Computed values

| Crystal | Space group | System | Theory | Remark | Result |
|---|---|---|---|---|---|
| wurtzite AlN with Ca on 8.33% of the cation sites and Zr on 8.33% of the cation sites | - | stress-free, one quasi-random Al40Ca4Zr4N48 cell | HSE06 on r²SCAN+rVV10 geometries | this method missed its lab check | computed band gap Eg (counting any defect levels) 3.46 eV |
| wz-AlN with a cation-site Sc concentration of 4.17% | - | fully relaxed, single Al₄₆Sc₂N₄₈ SQS | PBEsol | the same calculation in r2SCAN+rVV10 missed its lab check | basal-plane high-frequency permittivity ε∞,11, 3 ∥ c 4.65; high-frequency relative permittivity ε∞ along c 4.89 |
| amorphous phase of In-Ga-Zn-O with 2:1:1 cation stoichiometry | - | O atom (neighbours Zn at 1.99 Å (which has 4 O), In at 2.08 Å (5 O), In at 2.08 Å (5 O); 2.75 Å from the defect) at an O vacancy (charge 0; the missing O was bonded to 1 In and 2 Ga; nearest metals Ga at 1.6 Å, Ga at 1.6 Å, In at 2.1 Å, Zn at 3.2 Å and In at 3.2 Å), broadening width 1 eV, energies corrected to reproduce the experimental peak in ZnO | r²SCAN with a full core hole | such values missed their lab check; a learned potential made the glass | oxygen K-edge XAS onset (0.25 Mb cross-section threshold) 531.00 eV; centroid energy of the O K-edge absorption spectrum between 528 and 548 eV 537.87 eV; X-ray absorption peak energy Ep (O K edge, 1st of 3 peaks) 532.0 eV; hν at the 2nd of 3 O K-edge absorption maxima 535.2 eV; O K-edge absorption peak energy (3rd of 3 peaks) 537.5 eV |
| YAl₃N₄ | Cm | interstitial titanium atom (Tiᵢ), ordered alloy | HSE06 | this charge state isn't settled | nearest-neighbour Ti–N distance, charge state +4 1.87 Å; nearest-neighbour Ti–N distance, charge state +3 1.90 Å; nearest-neighbour Ti–N distance, charge state +1 2.12 Å; nearest-neighbour Ti–N distance, charge state -1 2.10 Å; nearest-neighbour Ti–N distance, charge state -3 2.09 Å |
| oxygen interstitial (O_i) in amorphous InGaZnO₄ | - | at a site where it rests at charge 0 as a peroxide ion, with O bonded to Ga at 1.99 Å, Zn at 2.06 Å, In at 2.30 Å, and O bonded to Zn at 1.99 Å, Zn at 2.20 Å | HISS | a learned potential made the glass; not checked against measurements, and a related check on crystals missed; a single hole may be bound too weakly; one site in one model | defect correlation energy U_eff -1.04 eV |
| the reaction Ru(CH2CHCHCH2)(PhEt)* → Ru(CH2CHCHCH)(PhEt)* + H* on Ru(0001) precovered with 7.5 H per nm² | - | 1.59 nm² cell, PhEt: ethylbenzene | harmonic transition-state theory on r²SCAN+rVV10//rev-vdW-DF2 | the same calculation in rev-vdW-DF2 missed its lab check on clean surfaces' barriers; the barrier may be far too high, as the path may not begin at the reactant's lowest pose; may be too fast, as any rise to the separated fragments isn't counted | log10 of the forward rate constant in s⁻¹ at 200 °C 5.7; log10 of the forward rate constant in s⁻¹ at 300 °C 6.9; log10 of the forward rate constant in s⁻¹ at 400 °C 7.8; base-10 logarithm of the reaction probability per incident gas molecule at 300 °C, if not blocked by the layer 0.0 |
| amorphous phase of In-Ga-Zn-O with 3:1:1 cation stoichiometry | - | O atom (bonded to 2 In and 1 Ga; 3.40 Å from the defect) at an O vacancy holding one H (charge +1; as H on metal; the missing O was bonded to 2 In and 1 Zn; nearest metals In at 1.9 Å, In at 2.2 Å, Zn at 3.0 Å, Ga at 3.2 Å and In at 3.7 Å) | LAK on r²SCAN geometries | such values missed their lab check; a learned potential made the glass; includes a lasting rearrangement of the glass | electric quadrupole coupling constant C_Q of the O-17 nucleus 4.31 MHz |
| gas-phase reaction MoBr → Mo + Br | - | - | a collision-limit estimate on PBE0-D3(BJ) | not checked against measurements | upper-bound log10 k(p→∞) at 200 °C, with k in s⁻¹ -20.0; upper-bound log10 k(p→∞) at 300 °C, with k in s⁻¹ -14.0; upper-bound log10 k(p→∞) at 400 °C, with k in s⁻¹ -9.8 |
| gas-phase reaction SiF3CH3 → SiF2CH2 + HF | - | - | rev-vdW-DF2//PBE0-D3(BJ) | not checked against measurements | ΔHr(T = 298 K) 411.1 kJ/mol |
| interstitial H at the Σ5 (310)[001] symmetric tilt grain boundary in L12 Al3Sc | - | 1.89 solute atoms per nm² | LAK + Landauer transport | the same calculation in r2SCAN missed its lab check on pure metals' clean boundaries; may not be converged | excess specific resistance relative to the clean boundary 0.13 fΩ m²; specific resistance 1.94 fΩ m²; mean probability of electron backscattering at the interface 52.9 %; ballistic Landauer conductance per unit area 0.2721 ×10¹⁵ S/m² |
| Ba-doped polar orthorhombic Hf₀.₅Zr₀.₅O₂ (Pca2₁) with Ba on 3.12% of cation sites and charge-compensating vacancies on 1.56% of O sites | - | (001) layer strained biaxially by -2%, random alloy modelled by a single Zr₁₆Hf₁₅BaO₆₃ SQS, no domain walls, long axis as 1 and polarization direction as 3, fluorite taken as the nonpolar reference | LDA | not checked against measurements | stiffness coefficient C11 445 GPa; stiffness coefficient C22 368 GPa; stiffness coefficient C33 391 GPa; stiffness coefficient C23 139 GPa; stiffness coefficient C13 146 GPa; stiffness coefficient C12 197 GPa |
| bixbyite diindium trioxide | Ia3̄ | sulfur atom occupying an oxygen lattice site (S_{O}), chemical potentials referenced to the elemental phases | HSE06 | not checked against measurements | defect formation energy at mid-gap 2.62 eV; thermodynamically stable charge state at EF = E_VBM + Eg/2 2 e; defect formation energy at the valence band maximum (q = +4) -2.29 eV; defect formation energy at the valence band maximum (q = +2) 0.02 eV; defect formation energy at the valence band maximum (q = 0) 3.10 eV |
| Si₂N₂O (disilicon dinitride oxide) | Cmc2₁ | fluorine atom occupying an oxygen lattice site (F_{O}), most favourable atomic arrangement for each defect charge | HSE06 | not checked against measurements | lowest principal elastic dipole moment at charge +1 and EF = Ev (positive sign: defect expands the lattice) -4.5 eV; median eigenvalue of Pij for q = +1 and EF = Ev (positive = lattice expansion) -0.4 eV; maximum principal elastic dipole, charge +1, EF − E_VBM = 0 (positive for expansion) 1.4 eV |
| ruthenium interstitial in amorphous Nb₂O₅ | - | charge state q = +3, electron chemical potential at midgap, average over the cells' most stable sites | HSE06 on r²SCAN geometries | not checked against measurements; a learned potential made the glass; the glass settled further in some cells | E_sol (ref. free Ru atom) -6.52 eV |
| Ru₇B₃ | P6₃mc | after r2SCAN structural relaxation | r²SCAN + Boltzmann transport with a constant mean free path | this method missed its lab check | Hall carrier concentration nH at 295 K (from the magnitude of the mean RH) 2.73 ×10²² cm⁻³; Hall mobility μH at 295 K per nanometer of mean free path 1.54 cm²/(V s) |
| reactant complex of the gas-phase oxidative addition Rh(MeCp) + SiH2Cl2 → Rh(SiH2Cl)(MeCp)Cl | - | spin multiplicity 3 | ωB97M-V//ωB97X-D3(BJ) | not checked against measurements | H_rel (298 K, separated reactants as zero) -127.7 kJ/mol |
| clean monoclinic HfO₂(1̄11) surface | - | Cl atom (bonded to Hf) of intact adsorbed HfCl4, θ = 0.76 nm⁻² | PBEsol ΔSCF on r²SCAN+rVV10 geometries | not checked against measurements; partly dissociated, with a bond stretched by over 18% | Cl 2p3/2 binding energy minus that of Cl bonded to Hf in gaseous HfCl₄ -2.30 eV |
| hydrogen interstitial (H_i) in a-In-Ga-Zn-O with In:Ga:Zn = 4:2:3 | - | mean over samples | HISS | a learned potential made the glass; not checked against measurements; some of its traps are shallow in r2SCAN, and may ionise in a larger cell | E_CBM − ε(+1/-1), each charge state in its own ground-state site -0.48 eV |
| gaseous GaMe2(GeH3) | - | - | PBE0-D3(BJ) | - | dipole moment μ 1.43 D; orbital energy of the HOMO -7.04 eV; computed energy difference between the LUMO and the HOMO 5.71 eV; zero-point vibrational correction 246.1 kJ/mol; absolute entropy at 298 K (standard state) 420 J/(mol K); strongest infrared absorption peak, harmonic wavenumber 771 cm⁻¹ |
| Ni adatom on freestanding 1H-MoS₂ (monolayer, ε = 2% biaxial tension) with one S vacancy on each side, nearest to each other | - | - | r²SCAN+rVV10 | this method missed its lab check | maximum binding energy over all sites, relative to the free atom (positive = bound) 4.12 eV; relative energy of the deepest site (zero: Ni atom in its bulk) 0.73 eV; energy of the most strongly bound site measured from the adatom state on the pristine sheet -0.76 eV |
| GeH₄ on an a-Al₂O₃ slab with a surface density of 7.2 F per nm² | - | coverage 0.90 × 10¹⁴ cm⁻², molecular state | rev-vdW-DF2//r²SCAN+rVV10 | not checked against measurements; one small patch, and a learned potential made the glass; the surface is metastable, as it has a lower form | adsorbate binding energy Eb (more negative = stronger binding) -0.42 eV |
| a-InZnO (In:Zn = 1:3) | - | O atom (bonded to 1 In and 3 Zn; 3.40 Å from the defect) at an O vacancy (charge +2; the missing O was bonded to 2 In and 2 Zn; nearest metals In at 2.1 Å, Zn at 2.6 Å, Zn at 2.6 Å, In at 2.7 Å and Zn at 3.2 Å) | HSE06 on r²SCAN geometries | such values missed their lab check; a learned potential made the glass; includes a lasting rearrangement of the glass | electric quadrupole coupling constant C_Q of the O-17 nucleus -2.61 MHz |
| one Rh atom on free-standing graphene with a six-atom hole (one ring) whose 6 rim atoms each carry one F | - | at the transition state for passing through | r²SCAN+rVV10 | - | d⊥ from the sheet mid-plane 1.19 Å; Bader charge on the Rh atom 0.59 e; Hirshfeld-partitioned spin magnetization on Rh 0.79 μB; total spin magnetic moment 1 μB; minimum Rh–C distance 1.97 Å; minimum Rh–F distance 2.06 Å |
| first transition state in the aqueous cleavage of the Zr-O bond of Zr(OH)3-OSi(OH)3 (a cluster model of a silicate of Zr) by HF2⁻ | - | 3 further explicit waters, etchant at 1 mol/L, a path on which the metal first binds the new group; at this point: Zr-F forms | ωB97M-V/SMD//B3LYP-D4 | - | Wiberg bond order between the central Zr and the leaving O 0.70; net atomic charge of the zirconium centre from intrinsic atomic orbitals 1.74 e; net atomic charge of the leaving O from IAO population analysis -0.98 e; Wiberg bond order (WBO) of the forming zirconium–fluorine bond 0.09 |
| surface reaction CH₂N* → HCN* + H* on the Ni-terminated δ-Ni₂Si(100) surface (axes b < a < c) | - | - | RPBE//rev-vdW-DF2 | - | Ea from the adsorbed reactant 0.78 eV |
| anatase TiO₂(001) ALD starting surface with 4.7 terminal hydroxyls (OH) per nm² | - | reaction (O)2TiCl2* + H2O → (O)2TiCl(OH)* + HCl (co-reactant's ligand exchange; following O-H* + TiCl4 → O-TiCl3* + HCl and then O-H* + O-TiCl3* → (O)2TiCl2* + HCl; the grafted Ti is bonded to two O of the surface), 1.28 nm² simulation cell | transition-state theory on HSE06-D3(BJ)//r²SCAN+rVV10 | r2SCAN+rVV10 missed its lab check on barriers; the products lie above the transition state | log10 k (s⁻¹) for barrier crossing from the adsorbed state, 300 °C 8.1; log10 k (s⁻¹) for barrier crossing from the adsorbed state, 400 °C 8.8 |
| a-InGaO (In:Ga = 1:2) | - | H atom (of a hydroxyl; nearest O at 0.971 and 2.34 Å; its O has In at 2.14 Å (which has 6 O), In at 2.24 Å (6 O), In at 2.31 Å (5 O)) at interstitial H (charge -1; as a hydroxyl; nearest metals In at 2.4 Å, In at 2.7 Å, In at 2.7 Å, In at 2.8 Å and In at 3.0 Å) | r2SCAN | such values missed their lab check, which had only other elements; a learned potential made the glass; it may ionize in a larger cell; metals trap two of the electrons, and in HSE06 such forms are almost never as stable as charge +1; includes a lasting rearrangement of the glass | nuclear quadrupole coupling constant C_Q of ²H 0.279 MHz; η (EFG) 0.06 |
| 5-layer stack of BN in Ab Ba Ab Ba Ab stacking | - | stacking sequence read from the bottom up, capital letters denote anions | LDA | not checked against measurements; the LDA lacks long-range dispersion | binding energy per pair of adjacent layers 10.05 meV/Å^2 |
| gas-phase dissociation HfF4(NHMe2)⁻ → HfF4⁻ + HNMe2 | - | - | ωB97M-V//ωB97X-D3(BJ) | not checked against measurements; the ion is at best metastable; a dipole-bound anion wouldn't show in this basis | ΔE of dissociation at 0 K 0.47 eV |
| m-zirconium(IV) oxide | - | phosphorus atom occupying an oxygen lattice site (P_{O}), Wyckoff 4e, neighbour shell 3 × Zr + 1 × O, d_avg = 2.21 Å | r²SCAN with HSE06 band edges | an unsure finite-size correction; the host's gap may be too narrow; this method missed its lab check | E(3+/5+) - E_VBM 2.58 eV; E_CBM - E(3+/5+) 2.62 eV |
| gaseous ReMe3⁺ | - | quartet, cation of: trimethylrhenium | ωB97X-D3(BJ) | - | rhenium–carbon distance (centre to ligand) 2.019 Å; C–Re–C valence angle 111 deg |
| Si(001)-2×1 surface without adsorbates | - | band of the Si-H stretch of SiH bonded to two Cl and Ge (one mode per cell) at the reacting site after the step SiH2Cl2(g) → SiHCl2* + H* (at the two atoms of one dimer (bare Si and bare Ge)), slab model with a cell area of 2.4 nm² | rev-vdW-DF2 | the product may have lower forms | harmonic vibrational wavenumber ν̃ 2130 cm⁻¹ |